[LAK on r2SCAN geometries] InGaZnO₄ (amorphous, quench rate = 270 K/ps), O atom (bonded to 2 In and 1 Zn; 3.44 Å from the defect) at an O vacancy (charge +2; the missing O was bonded to 3 In; nearest metals In at 2.3 Å, In at 2.5 Å, In at 2.7 Å, In at 3.2 Å and Ga at 3.5 Å) (remark: such values missed their lab check; a learned potential made the glass): quadrupole coupling C_Q of ¹⁷O = 4.44 MHz